1. NaAgF4 (I4/mcm), temperature: 300: r2SCAN meta-GGA lattice thermal conductivity along the most conductive direction at room temperature (BTE, r2SCAN) 1.77 W/(m·K), minimum over directions of the lattice thermal conductivity κ_l at room temperature from r2SCAN Boltzmann transport 1.67 W/(m·K), κ_L,max/κ_L,min at room temperature (r2SCAN, BTE) 1.06, average lattice thermal conductivity κ_L at room temperature without isotope scattering (Boltzmann transport equation, r2SCAN) 1.74 W/(m·K), mean relative phonon linewidth at room temperature (r2SCAN) 4.9 %, r2SCAN BTE coherent share of κ_lat at room temperature 17 %